Calculated properties

Compound; Case; Theory; Remark; Base-10 logarithm of the per-site net rate in s⁻¹ at 150 °C, assuming no competing reactions; Base-10 logarithm of the per-site net rate in s⁻¹ at 250 °C, assuming no competing reactions; Base-10 logarithm of the per-site net rate in s⁻¹ at 350 °C, assuming no competing reactions
amorphous SiO2 with 4.1 OH per nm²; "reaction O-[C3H9Si]* + Ru(EtCp)2 → O-Ru(EtCp)* + [C3H9Si]EtCp (Ru(EtCp)2 = bis(ethylcyclopentadienyl)ruthenium) at a full inhibitor layer of hexamethyldisilazane (bound by SiMe3(NHSiMe3) + H* → SiC3H9* + SiC3H11N; 2.8 per nm²), less one molecule per cell,, 1.45 nm² cell, gas at 10 Pa"; transition-state theory on optB88-vdW//r²SCAN+rVV10; "not checked against measurements; a higher saddle may lie on the way; from a constrained structure, not a true saddle; one patch of a glass that a learned potential made; the separated products may be too high; the slab has a lower form; with estimated vibrations"; -37.2; -30.7; -26.3
a-Al₂O₃ with an OH site density of 7.2 sites/nm²; "reaction O-[C4H12NSi]* + Ru(EtCp)2 → O-Ru(EtCp)* + [C4H12NSi]EtCp (Ru(EtCp)2 = bis(ethylcyclopentadienyl)ruthenium) at a full inhibitor layer of bis(dimethylamino)dimethylsilane (bound by SiMe2(NMe2)2 + H* → SiC4H12N* + C2H7N; 1.8 per nm²), surface cell area 1.11 nm², p = 10 Pa"; transition-state theory on HSE06-D3(BJ)//r²SCAN+rVV10; "not checked against measurements; from a constrained structure, not a true saddle; one patch of a glass that a learned potential made; the final products' energy is unknown; the slab has a lower form; with estimated vibrations"; -69.9; -57.0; -48.2
bare W(110) slab; "reaction Hf(NMe2)4 → Hf(NMe2)3* + NMe2* (Hf(NMe2)4 = tetrakis(dimethylamido)hafnium) at a full inhibitor layer of HCOOH (bound by HCOOH → CHO2* + ½ H2; 7.4 per nm²), surface cell area 1.48 nm², p = 10 Pa"; transition-state theory on optB88-vdW//r²SCAN+rVV10; "not checked against measurements; from a constrained structure, not a true saddle; the final products' energy is unknown; the inhibitors move aside, over an unknown barrier; with estimated vibrations"; -36.5; -30.9; -27.0
bare Mo(110) slab; "reaction SiH2(NEt2)2 → SiH(NEt2)2* + H* (SiH2(NEt2)2 = bis(diethylamino)silane) at a full inhibitor layer of aniline (bound by aniline → C6H6N* + ½ H2; 2.6 per nm²), less one molecule per cell,, surface cell area 1.54 nm², p = 10 Pa"; transition-state theory on rev-vdW-DF2//r²SCAN+rVV10; "not checked against measurements; assumes that the H is carried off; with estimated vibrations"; 4.3; 4.2; 4.2